Relaxed structures from a DFT study of the gas-phase reaction Mo(N(CH3)2)4 + cyclo[NHSiH2NHSiH2] → Mo(NHSiH2NHSiH2N(CH3)2)(N(CH3)2)3; second reactant: a molecular model of a silazane ring of two Si, surface modeled: silicon nitride

They can include metastable forms and fragments. Learned potentials proposed many of the starting structures.

A free molecule (8 C, 30 H, 1 Mo, 6 N and 2 Si atoms, singlet), relaxed in ωB97X-D3(BJ):
47
pbc="F F F"
Mo 0.545 1.025 -0.596
C -0.869 -3.421 2.158
H -0.038 -3.154 2.827
H -1.447 -4.241 2.63
H -0.433 -3.816 1.223
N -1.687 -2.252 1.89
C -2.767 -2.504 0.955
H -3.371 -1.595 0.815
H -2.367 -2.798 -0.033
H -3.443 -3.313 1.296
Si -1.815 -1.018 3.083
H -2.494 -1.459 4.342
H -2.648 0.038 2.45
N -0.258 -0.492 3.577
H -0.049 -0.556 4.562
Si 0.931 0.239 2.552
H 1.82 1.013 3.471
H 1.776 -0.754 1.836
N 0.163 1.16 1.336
H -0.444 1.911 1.653
C -1.086 2.014 -2.929
H -1.318 1.259 -3.706
H -0.114 2.467 -3.172
H -1.86 2.803 -2.993
N -1.043 1.426 -1.603
C -2.279 0.744 -1.251
H -3.127 1.452 -1.196
H -2.177 0.272 -0.26
H -2.544 -0.043 -1.984
C 1.985 -0.819 -2.445
H 2.846 -1.492 -2.267
H 2.376 0.158 -2.767
H 1.397 -1.249 -3.28
N 1.186 -0.668 -1.242
C 0.609 -1.917 -0.783
H 0.024 -2.418 -1.579
H 1.395 -2.621 -0.45
H -0.056 -1.732 0.075
C 1.657 3.732 -1.175
H 2.223 4.113 -2.047
H 0.586 3.901 -1.361
H 1.954 4.337 -0.296
N 1.909 2.317 -0.963
C 3.304 2.046 -0.65
H 3.445 0.97 -0.462
H 3.638 2.601 0.248
H 3.966 2.336 -1.489

A free molecule (8 C, 30 H, 1 Mo, 6 N and 2 Si atoms, triplet), relaxed in ωB97X-D3(BJ):
47
pbc="F F F"
Mo 1.054 -0.299 -0.182
C -4.065 1.993 2.15
H -3.547 2.277 3.087
H -3.752 2.696 1.362
H -5.149 2.135 2.311
N -3.776 0.628 1.753
C -4.227 -0.371 2.704
H -5.318 -0.292 2.861
H -4.011 -1.382 2.328
H -3.735 -0.263 3.69
Si -2.617 0.305 0.539
H -2.735 -1.121 0.176
H -2.879 1.25 -0.575
N -0.94 0.571 0.997
H -0.727 1.56 1.079
Si -0.35 -0.34 2.393
H -1.368 -1.388 2.687
H -0.28 0.554 3.584
N 1.11 -0.87 1.75
H 1.795 -1.47 2.18
C 2.904 1.959 -1.041
H 3.166 2.844 -0.428
H 3.634 1.171 -0.828
H 3.007 2.254 -2.104
N 1.556 1.505 -0.745
C 0.603 2.581 -0.949
H 0.712 3.39 -0.198
H 0.744 3.044 -1.944
H -0.434 2.216 -0.918
C 3.927 -1.281 0.249
H 4.727 -0.536 0.034
H 3.621 -1.126 1.293
H 4.406 -2.28 0.181
N 2.808 -1.163 -0.655
C 3.245 -1.285 -2.029
H 3.651 -2.295 -2.246
H 2.414 -1.097 -2.722
H 4.052 -0.561 -2.274
C -1.03 -0.736 -2.281
H -1.207 0.306 -1.978
H -0.807 -0.721 -3.366
H -1.976 -1.298 -2.147
N 0.067 -1.313 -1.536
C 0.374 -2.661 -1.973
H 1.22 -3.062 -1.399
H -0.497 -3.329 -1.822
H 0.634 -2.697 -3.05

An intermediate (8 C, 30 H, 1 Mo, 6 N and 2 Si atoms, singlet), relaxed in ωB97X-D3(BJ):
47
pbc="F F F"
Mo -0.325 -0.037 0.006
C -1.679 -2.22 -1.715
H -0.806 -2.805 -1.407
H -1.744 -2.245 -2.82
H -2.576 -2.735 -1.321
N -1.613 -0.857 -1.217
C -2.876 -0.186 -1.493
H -3.05 -0.097 -2.584
H -3.73 -0.753 -1.072
H -2.9 0.819 -1.059
C 1.832 1.957 -0.939
H 2.891 2.24 -1.067
H 1.266 2.839 -0.608
H 1.448 1.629 -1.917
N 1.701 0.868 0.043
C 2.085 1.359 1.377
H 1.894 0.581 2.128
H 1.5 2.252 1.638
H 3.158 1.618 1.396
C 0.285 -2.014 2.223
H -0.072 -3.038 1.992
H 1.315 -1.907 1.862
H 0.306 -1.919 3.324
N -0.575 -0.992 1.648
C -1.889 -1.006 2.279
H -1.819 -0.808 3.366
H -2.538 -0.243 1.828
H -2.38 -1.991 2.152
C -1.394 2.688 -0.476
H -0.809 3.619 -0.345
H -2.464 2.968 -0.427
H -1.198 2.303 -1.491
N -1.067 1.688 0.527
C -1.174 2.241 1.866
H -0.559 3.154 1.989
H -0.851 1.503 2.611
H -2.221 2.526 2.087
N 1.126 -1.567 -0.709
H 1.127 -2.417 -0.16
Si 1.506 -1.755 -2.388
H 0.556 -1.095 -3.326
H 1.638 -3.179 -2.817
N 2.96 -0.888 -2.148
H 3.672 -0.526 -2.758
Si 2.817 -0.528 -0.443
H 4.064 0.359 -0.36
H 3.161 -1.404 0.725

An intermediate (8 C, 30 H, 1 Mo, 6 N and 2 Si atoms, singlet), relaxed in ωB97X-D3(BJ):
47
pbc="F F F"
Mo -0.135 -0.127 -0.417
C 1.12 -0.071 2.613
H 0.966 -0.241 3.693
H 1.079 1.007 2.424
H 2.124 -0.431 2.343
N 0.114 -0.775 1.814
C 0.222 -2.219 2.028
H -0.629 -2.73 1.559
H 1.152 -2.61 1.585
H 0.22 -2.46 3.107
C 2.842 0.413 -0.159
H 3.483 0.816 -0.967
H 3.328 0.687 0.799
H 2.834 -0.682 -0.242
N 1.494 0.944 -0.261
C 1.488 2.379 -0.055
H 2.081 2.893 -0.837
H 0.463 2.77 -0.086
H 1.926 2.663 0.924
C -1.609 1.84 -2.186
H -0.975 2.53 -1.613
H -1.454 2.054 -3.261
H -2.672 2.077 -1.965
N -1.273 0.466 -1.887
C -2.05 -0.462 -2.692
H -1.91 -0.261 -3.772
H -1.746 -1.498 -2.491
H -3.135 -0.38 -2.478
C 0.399 -3.004 -1.265
H -0.301 -3.194 -0.444
H -0.042 -3.428 -2.189
H 1.336 -3.564 -1.072
N 0.643 -1.581 -1.411
C 1.405 -1.317 -2.624
H 0.833 -1.614 -3.525
H 1.635 -0.246 -2.7
H 2.356 -1.884 -2.634
N -1.572 0.961 3.28
H -1.439 0.789 4.259
Si -1.569 -0.148 1.869
H -1.593 -1.016 0.343
H -2.614 -1.135 2.247
N -1.612 1.372 0.926
H -2.26 1.498 0.164
Si -1.631 2.384 2.354
H -0.464 3.305 2.468
H -2.857 3.228 2.438
